DFT results

Within HSE06, a random alloy of In0.933Sc0.067N [P63mc] is found to have a calculated band gap with SOC of 1.03 eV.
Within HSE06, a random alloy of Cu₂ZnSn₀.₇₅Ge₀.₂₅S₄ [I4̄] is found to have a calculated band gap with SOC of 1.42 eV and a calculated bowing constant of the band gap of 0.18 eV.
Within r2SCAN+rVV10, Bi₃Rh [Cmcm] is found to have a calculated band gap with SOC of 0.00 eV. As measured, Bi3Rh (NiB3 type, orthorhombic, Pnma) has a band gap of 0 eV (a metal, no gap).
A random alloy of Ge₀.₉₂₇C₀.₀₇₃ [Fd3̄m] was studied in HSE06, where its calculated band gap with SOC equals 0.10 eV.
Within HSE06, a random alloy of WS₁.₅Se₀.₅ [P6₃/mmc] is found to have a calculated band gap with SOC of 1.50 eV, a calculated min. direct gap of 2.15 eV and a calculated bowing constant of the band gap of -0.02 eV.
Within HSE06, a random alloy of Ba₀.₆₂₅Sr₀.₃₇₅Cu₂O₂ [I4₁/amd] is found to have a calculated band gap with SOC of 2.75 eV.
A random alloy of SnSe₀.₆₂₅Te₀.₃₇₅ [Pnma] was studied in HSE06, where its calculated band gap with SOC equals 0.94 eV and its calculated min. direct gap equals 1.37 eV.
Within r2SCAN+rVV10, Sb₈Te₉ [R3̄m] is found to have a calculated band gap with SOC of 0.00 eV.